Simulation summary

Compound & Symmetry & Case & Theory & Remark & Result \\
\hline
alpha-quartz germanium dioxide & P3$_1$21 & F$_{O}$–Si$_{Ge}$, charge +1, C1 symmetry, local vibrational mode: the 5th highest of 9, in a phonon gap & r2SCAN meta-GGA & its lab check passed, but had no case like this & harm. freq. 661 cm⁻¹; harmonic wavenumber for ²⁸Si → ³⁰Si isotopic substitution at the Si atom of the defect 654 cm⁻¹ \\
O replacing a dangling-bond N atom whose three back-bonds go to Ga, near the Si$_3$N$_4$/GaN interface on the polar faces of GaN & - & 1.1 Å into the GaN from its (000$\bar{1}$) nitrogen-face interface with Si$_3$N$_4$ (interface 2) & r2SCAN meta-GGA & one site in one model; not checked against measurements & passivation reaction energy (negative if exothermic) exchanging atoms with O$_2$ molecules and N$_2$ molecules at a Fermi level at mid-gap of GaN -4.11 eV \\
pristine (010) facet of β-phase Ga$_2$O$_3$ & - & C atom (bonded to 2 C and N) of intact adsorbed aniline, areal coverage of 0.73 per square nanometer & HSE06 ΔSCF on r²SCAN+rVV10 geometries & its lab check passed, but had no case like this; the surface is metastable, as it has a lower form & BE(C 1s) relative to E$_{vac}$ of the surface prior to adsorption (single-line experimental calibration) 292.26 eV \\
otherwise clean AlAs(110) & - & reaction Ga(C2H5)2* → GaC2H5* + H* + C2H4(g) (β-hydride elimination; the group's β H atom goes to a surface Al atom that is three or more bonds from its site) at two bonded surface atoms (Al-H and As-Ga(C2H5)2), 1.36 nm² cell & ωB97M-V//r²SCAN+rVV10 & not checked against measurements & ΔE$_{rxn}$ (separated products) 1.44 eV; reaction energy to the adsorbed products, before desorption 0.79 eV; desorption energy of the gaseous product 0.65 eV \\
H-covered Si(111) & - & reaction Si3H8(g) + H* → Si2H5* + SiH4(g) (exchange with a surface group; the molecule's Si atom gives one of its own H atoms to the leaving group, and takes the surface's) at a surface Si atom, 1.15 nm² cell & transition-state theory on HSE06-D3(BJ)//r²SCAN+rVV10 with a CCSD(T) cluster correction & not checked against measurements & lg(r/s⁻¹) per vacant site for reaction from the gas phase at 400 °C and 1 Torr -9.3; lg(r/s⁻¹) per vacant site for reaction from the gas phase at 600 °C and 1 Torr -6.7; lg(r/s⁻¹) per vacant site for reaction from the gas phase at 800 °C and 1 Torr -5.1; lg(r/s⁻¹) per vacant site for reaction from the gas phase at 1000 °C and 1 Torr -4.0; log10(k/s⁻¹) from the adsorbed state at 400 °C -1.2; log10(k/s⁻¹) from the adsorbed state at 600 °C 1.8 \\
amorphous In-Ga oxide (In:Ga = 1:5) & - & O atom (bonded to 3 Ga; 3.92 Å from the defect) at interstitial H (charge -1; as a hydroxyl; nearest metals Ga at 2.5 Å, Ga at 2.6 Å, Ga at 2.8 Å, Ga at 3.0 Å and Ga at 3.2 Å) & LAK on r²SCAN geometries & such values missed their lab check; a learned potential made the glass; metals trap two of the electrons, and in HSE06 such forms are almost never as stable as charge +1; includes a lasting rearrangement of the glass & ¹⁷O QCC (C_Q) 3.20 MHz \\
vanadium disilicide & P6$_2$22 & interstitial Br (Br$_{i}$) diffusion, direction of highest diffusivity, parallel to the (001) plane, at equilibrium Br replaces one Si and pushes it off its site & r²SCAN + harmonic transition-state theory & not checked against measurements; the lowest interstitial has a host atom off its site, which may take a high barrier to reach; in the undisturbed crystal it would dissolve less, bind to vacancies much more strongly and perhaps move faster; the small cell strains the saddle, raising its energy; most of the impurity would be trapped at vacancies, so a measured diffusivity would be lower & log10 of the diffusion coefficient in m²/s at 100 °C -30.8; log10 of the diffusion coefficient in m²/s at 400 °C -20.4; log10 of the diffusion coefficient in m²/s at 800 °C -15.6; diffusion E$_a$ (local Arrhenius slope, 400 °C) 1.72 eV; log₁₀ of the diffusivity prefactor in m²/s at 400 °C -7.5 \\
AlN in the wurtzite structure with 12.5% Mg and 12.5% Hf cation substitution and sequential dopant filling of adjacent basal planes & - & stress-free Al$_{36}$Mg$_6$Hf$_6$N$_{48}$ supercell, coherent polarization reversal via the layered hexagonal structure & r²SCAN+rVV10 & - & saddle-point volume per cation site 21.36 Å^3; lattice parameter ratio c/a of the transition-state structure 1.291; theoretical energy band gap (at the transition state) 3.2 eV \\
ZrCl$_4$ on a fluorinated bixbyite Y$_2$O$_3$(111) slab with 9.3 surface F per nm² & - & coverage 0.52 × 10¹⁴ cm⁻², molecular state & RPBE-D3//r²SCAN+rVV10 & not checked against measurements; one of several forms of this termination & E$_{ad}$ (negative values indicate attraction to the surface) -1.88 eV \\
Si(SiH$_3$)$_2$F-H + H$_2$O$_2$ + HCl reaction in water oxidizing the Si-H bond (silicon cluster model) & - & 3 extra explicit H2O, preassociated etchant at 1 mol/L, multistep oxidation & ωB97M-V/C-PCM//B3LYP-D4 & this method missed its lab check & activation free energy at 25 °C (largest rise from the reactants or any earlier minimum) 122.9 kJ/mol; log10 of the pseudo-first-order Eyring rate constant per bond in s⁻¹ at 25 °C and 1 mol/L preassociated etchant -8.7 \\
unmodified nickel (111) & - & ordered monolayer of the alcohol C8H18O (R-OH → RO* + ½ H2, R = octyl), packing density 3.85 molecules/nm², 1 per supercell & rev-vdW-DF2 & this kind of calculation missed its lab check & monolayer height, measured from the uncoated surface's highest atom to the molecules' highest atom with H omitted 8.4 Å \\
rhombohedral lanthanum aluminate & - & Ca$_{La}$–Mg$_{Al}$, charge 0, atom: Ca with 10 O at 2.32 to 2.93 Å, part of the defect & r²SCAN ΔSCF & such values missed their lab check, which had only other elements & Ca 2p core-level shift with respect to Ca_La in the -1 charge state -0.27 eV; initial-state contribution to the Ca 2p core-level shift relative to substitutional Ca on the La site in charge state -1 -0.33 eV; final-state component of the Ca 2p CLS (vs. Ca_La with q = -1) 0.06 eV \\
scandium trialuminide & Pm$\bar{3}$m & unsupported (111) film with a thickness of 0.71 nm, made, slab of 3 atomic layers, ordered O adlayer (3.5 atoms/nm²) on the top surface, 300 K, transport along [10$\bar{1}$] & PBEsol on rescaled r²SCAN geometries & not checked against measurements & σ/σ$_{bulk}$ in the constant relaxation time approximation with τ = τ$_{bulk}$ 0.282 \\
H interstitial near the o-Hf$_{0.5}$Zr$_{0.5}$O$_2$(100)/a-SiO$_2$ interface & - & host a-SiO$_2$, depth from interface 1: 6.4 Å, bonded neighbors: 1 O at q = +1, 1 Si at q = -1 & HSE06 hybrid DFT & one site in one model; a metastable level; the H stays a proton, with its electrons on the stack's own atoms; its depth differs with its charge; this method missed its lab check; includes rebonding & optical charge transition level from -1 to 0 with respect to the VBM of orthorhombic-phase Hf$_{0.5}$Zr$_{0.5}$O$_2$, positive upward 0.85 eV; relaxation energy after the vertical transition from charge -1 to 0 2.95 eV; mass-weighted distortion ΔQ (0/-1) 11.5 amu^½ Å \\
aluminum nitride & - & Ni$_{Al}$ defect, charge 0, spin 3/2, about C3v symmetry, nucleus: Al with 4 N at 1.88 to 1.90 Å, 3.11 Å from the atom with the most spin, mean of 6 alike & r²SCAN on HSE06 geometries & - & quadrupole coupling constant C$_Q$(²⁷Al) 1.40 MHz; Voronoi spin population of the atom 0.007 electrons \\
Au(100) surface carrying 3.0 adsorbed sulfur atoms per nm², with no termination before adsorption & - & reaction 1/2 S2(g) → S(surface), 1.34 nm^2 surface supercell & r²SCAN+rVV10 & this method missed its lab check & mean energy of reaction for building up this coverage from zero -1.54 eV; average ΔE of reaction over the coverage range from 0.7 per nm² to the present coverage -1.56 eV \\